DFT results

Task: estimate the SG4 result for the titanium iridium cobalt germanide TiIrCoGe in I4̄m2 (-1% uniaxial strain along [001]).
Answer: energy relative to the unstrained cell 1.112 meV/atom and uniaxial stress, positive in tension -2.636 GPa

Q: What does WC give for wurtzite MgTe (+0.75% biaxial strain in the (0001) plane)?
A: The energy relative to the unstrained cell is 0.560 meV/atom and the mean in-plane stress, positive in tension is 0.425 GPa.

Q: What does MACE-MPA-0 (machine-learned potential) give for the barium aluminum oxide BaAl₂O₄ in Ama2 (+2% biaxial strain in the (001) plane, other dimensions held)?
A: The energy relative to the unstrained cell is 7.908 meV/atom and the mean in-plane stress, positive in tension is 3.890 GPa.

Q: What does PET-OMat-S (machine-learned potential) give for Sr2AlAsO6 in Fm-3m (-1% uniaxial strain along [111])?
A: The energy relative to the unstrained cell is 1.228 meV/atom and the uniaxial stress, positive in tension is -3.553 GPa.

Task: estimate the r2SCAN+SOC result for Li₂TlAsI₆ in R3̄ (+2% uniaxial strain along [0001]).
Answer: energy relative to the unstrained cell 0.571 meV/atom and uniaxial stress, positive in tension 0.242 GPa

Q: What does PET-OMat-S (machine-learned potential) give for Al₂Sn₂Se₃S in Fmm2 (-1.5% uniaxial strain along [010])?
A: The energy relative to the unstrained cell is 0.622 meV/atom and the uniaxial stress, positive in tension is -0.489 GPa.

Q: What does PBEsol give for Sc4La3BiO12 in P1 (+2% biaxial strain in the (001) plane, other dimensions held) (remark: doubtful: two programs disagree under PBEsol)?
A: The energy relative to the unstrained cell is 9.080 meV/atom.

Task: estimate the PET-OMat-S (machine-learned potential) result for Y3As2Bi in P-3m1 (-0.8% biaxial strain in the (0001) plane).
Answer: energy relative to the unstrained cell 1.063 meV/atom and mean in-plane stress, positive in tension -0.789 GPa

Task: estimate the PBEsol+D3 result for Ag₂SiS₃ in Cc (-3% uniaxial strain along [010]).
Answer: energy relative to the unstrained cell 3.397 meV/atom and uniaxial stress, positive in tension -1.718 GPa

Task: estimate the vdW-DF2 result for ordered GaTe₀.₂₅S₀.₇₅ in P3m1 (-0.75% biaxial strain in the (0001) plane).
Answer: energy relative to the unstrained cell 0.968 meV/atom and mean in-plane stress, positive in tension -0.691 GPa

Q: What does optB88-vdW give for Bi2O2Se in I4/mmm (+1.2% shear strain between [100] and [001])?
A: The energy relative to the unstrained cell is 0.156 meV/atom and the shear stress is 0.261 GPa.

Q: What does rigid-ion Morse (force field) give for the magnesium oxide MgO in P4₂/mnm (-1.5% uniaxial strain along [110])?
A: The energy relative to the unstrained cell is 0.699 meV/atom and the uniaxial stress, positive in tension is -1.151 GPa.

Q: What does PBEsol give for Mg2ZnO3 in Immm (+1.6% uniaxial strain along [001], other dimensions held)?
A: The energy relative to the unstrained cell is 1.928 meV/atom and the uniaxial stress, positive in tension is 4.822 GPa.

Q: What does MACE-MPA-0 (machine-learned potential) give for Cd3SnSe4 in I-42m (+1% uniaxial strain along [100])?
A: The energy relative to the unstrained cell is 0.129 meV/atom and the uniaxial stress, positive in tension is 0.130 GPa.

Q: What does PBEsol give for In3GaAs3Sb in Pm (+1.5% uniaxial strain along [001])?
A: The energy relative to the unstrained cell is 1.457 meV/atom and the uniaxial stress, positive in tension is 1.105 GPa.

Q: What does PET-MAD-S 1.6 (machine-learned potential) give for M-type LuTaO4 in C2/c (-2.4% biaxial strain in the (001) plane, other dimensions held)?
A: The energy relative to the unstrained cell is 16.52 meV/atom and the mean in-plane stress, positive in tension is -9.982 GPa.

Task: estimate the PBEsol result for the magnesium zinc sulfide MgZn₂S₃ in I4̄m2 (+2.25% shear strain between [001] and [110]).
Answer: energy relative to the unstrained cell 1.139 meV/atom and shear stress 0.799 GPa

Q: What does PBEsol give for the gallium aluminum nitride GaAl₅N₆ in P3m1 (-1% uniaxial strain along [0001])?
A: The energy relative to the unstrained cell is 1.389 meV/atom and the uniaxial stress, positive in tension is -4.093 GPa.

Q: What does r2SCAN give for the copper aluminum tin selenide CuAlSnSe₄ in I4̄ (-1% biaxial strain in the (001) plane)?
A: The energy relative to the unstrained cell is 0.855 meV/atom and the mean in-plane stress, positive in tension is -0.558 GPa.

Q: What does WC give for Ba2SeH2 in I4/mmm (+1% biaxial strain in the (100) plane)?
A: The energy relative to the unstrained cell is 1.087 meV/atom and the mean in-plane stress, positive in tension is 0.834 GPa.

Task: estimate the N12 result for CuBC₄N₄ in P4̄3m (+2.4% biaxial strain in the (111) plane).
Answer: energy relative to the unstrained cell 3.597 meV/atom and mean in-plane stress, positive in tension 1.719 GPa

Q: What does r2SCAN+D3(BJ) give for SeS in P1 (-1.5% biaxial strain in the (010) plane) (remark: doubtful: it relaxed to a cell whose proportions differ from the given one's by over 8%)?
A: The energy relative to the unstrained cell is 2.064 meV/atom and the mean in-plane stress, positive in tension is -0.846 GPa.

Q: What does r2SCAN give for the copper niobium oxide CuNbO₃ in C2/m (-2% biaxial strain in the (001) plane)?
A: The energy relative to the unstrained cell is 3.703 meV/atom and the mean in-plane stress, positive in tension is -2.269 GPa.

Q: What does WC give for zinc blende CdSe (-1.5% biaxial strain in the (111) plane)?
A: The energy relative to the unstrained cell is 3.324 meV/atom and the mean in-plane stress, positive in tension is -1.260 GPa.